With r²SCAN on r²SCAN+rVV10 geometries, we obtain for an N atom (bonded to 2 C and Sn, and to Zr of the surface; one of 2 alike) of intact adsorbed Sn(NMe2)4 on ZrO2(-111) (monoclinic, clean surface) (θ = 0.75 nm⁻²) a Q_Bader of N (ground state) of -1.29 e, an atoms-in-molecules (AIM) charge on N with the core vacancy present and its charge counted of -1.21 e, an increase in the adsorbate's Bader electron population with the core hole (an overestimate of the charge transfer) of 0.23 and a range of initial-state N 1s core-level shifts among like atoms (max − min) of 0.31 eV.
With r²SCAN on r²SCAN+rVV10 geometries, we obtain for an N atom (in C8H21N2Si; bonded to 2 C and Si, and to W of the surface) of reacted SiH2(NEt2)2 (split into C8H21N2Si (on W) and H (on W)) on bare W(110) (coverage 0.67 per nm²) (remark: other products may be lower) a Q_Bader of N (ground state) of -1.48 e, an atoms-in-molecules (AIM) charge on N with the core vacancy present and its charge counted of -1.33 e and an increase in the adsorbate's Bader electron population with the core hole (an overestimate of the charge transfer) of 0.72.
With r²SCAN on r²SCAN+rVV10 geometries, we obtain for an N atom (in C4H13N2Si; bonded to 2 C and Si, and to Zn of the surface) of the adsorbed product of the step SiH(NMe2)3 → SiH(NMe2)2* + NMe2* on bare wurtzite ZnO(10-10) (coverage 0.75 per nm²) (remark: the product may have lower forms) a Q_Bader of N (ground state) of -1.48 e, an atoms-in-molecules (AIM) charge on N with the core vacancy present and its charge counted of -1.33 e and an increase in the adsorbate's Bader electron population with the core hole (an overestimate of the charge transfer) of 0.21.
With r²SCAN, we obtain for Al-site B adjacent to Al-site Li (B_Al–Li_Al) in wurtzite AlN in P63mc, no. 186 (charge -2, atom: N with 1 B at 1.54 Å, 2 Al at 1.86 to 1.87 Å and 1 Li at 2.12 Å, 1.5 Å from the defect) a QTAIM atomic charge of N in the ground state of -2.31 e and a defect-induced change in the Bader charge on nitrogen of 0.09 e.
Calculations on an N atom (bonded to 5 Ti at 2.07 to 2.20 Å; 3.1 Å from the defect's centre; in the electrode's outer plane) at N on O's site (1.9 Å into the amorphous Al2O3 from the electrode's outer plane) in a stack of TiN(001)/a-Al2O3/TiN(001) MIM structure with 5.2 added oxygen atoms per nm² with r²SCAN (remark: one small model of the interface; the stack has a lower, rebuilt form) yield a topological (Bader) charge of N in the ground state of -1.70 e.
Calculations on a surface N atom (bonded to 2 Si, and to W of the adsorbate; level with the adsorbate-free surface's top heavy atom; one of 2 alike) beside reacted WF6 (split into F4W (on N) and 2 × F (on Si)) on bare β-Si3N4(10-10) (coverage 0.76 per nm²) with r²SCAN on r²SCAN+rVV10 geometries (remark: other products may be lower; less sure, as electrons probably drifted into a level that the hole pulls down) yield an atoms-in-molecules (AIM) charge on N with the core vacancy present and its charge counted of -1.57 e.
Calculations on an N atom (bonded to 2 H and N) of intact adsorbed N2H4 on bare GaAs (110) substrate (θ = 0.74 nm⁻²) with r²SCAN on r²SCAN+rVV10 geometries yield a Q_Bader of N (ground state) of -0.76 e, an atoms-in-molecules (AIM) charge on N with the core vacancy present and its charge counted of -0.90 e and an increase in the adsorbate's Bader electron population with the core hole (an overestimate of the charge transfer) of 0.26.
With r²SCAN on r²SCAN+rVV10 geometries, we obtain for a surface N atom (bonded to 2 H and Si, and to C of the adsorbate; donating an H bond to N; 0.5 Å below the adsorbate-free surface's top heavy atom) beside intact adsorbed hexafluoroacetylacetone (enol) on amorphous Si2N2O with 1.7 NH2, 3.4 OH and 3.4 NH per nm² (coverage 0.85 per nm²) (remark: one small patch, and a learned potential made the glass; the surface is metastable, as it has a lower form; at best metastable, as a reacted form is lower) a Q_Bader of N (ground state) of -1.38 e and an atoms-in-molecules (AIM) charge on N with the core vacancy present and its charge counted of -1.38 e.
Calculations on an N atom (bonded to 6 Ti at 2.07 to 2.15 Å; 3.0 Å from the defect's centre; 2.2 Å into the electrode from the electrode's other outer plane) at O on N's site (4.3 Å into the electrode from the electrode's outer plane) in a stack of amorphous ZrO2 between TiN(001) electrodes with 5.2 more O per nm² with r²SCAN (remark: one small model of the interface) yield a topological (Bader) charge of N in the ground state of -1.83 e.
With r²SCAN on r²SCAN+rVV10 geometries, we obtain for an N atom (bonded to 2 C and P; one of 3 alike) of intact adsorbed P(NMe2)3 on pristine copper (111) substrate (θ = 1.14 nm⁻²) a Q_Bader of N (ground state) of -1.53 e and a range of initial-state N 1s core-level shifts among like atoms (max − min) of 0.08 eV.
With r²SCAN, we obtain for Ga-site Ca adjacent to a N-site vacancy (Ca_Ga–V_N) in hexagonal GaN (charge +2, atom: N with 3 Ga at 1.90 Å and 1 Ca at 2.22 Å, 2.2 Å from the defect) (remark: the vacancy's electrons may be shared out unevenly) a QTAIM atomic charge of N in the ground state of -1.65 e and a defect-induced change in the Bader charge on nitrogen of -0.04 e.
With r²SCAN on r²SCAN+rVV10 geometries, we obtain for an N atom (bonded to 2 C and Ta; one of 3 alike) of intact adsorbed Ta(NMe2)5 on HfO2(-111) (monoclinic, clean surface) (θ = 0.76 nm⁻²) (remark: partly dissociated, with a bond stretched by over 18%) a Q_Bader of N (ground state) of -1.27 e, an atoms-in-molecules (AIM) charge on N with the core vacancy present and its charge counted of -1.19 e, an increase in the adsorbate's Bader electron population with the core hole (an overestimate of the charge transfer) of 0.18 and a range of initial-state N 1s core-level shifts among like atoms (max − min) of 0.19 eV.